crystal; space group; method; mean density of states in a window of roughly ±0.4 eV centred on EF [states/eV per atom]
Y2Ge3; C2/m; r²SCAN; 0.343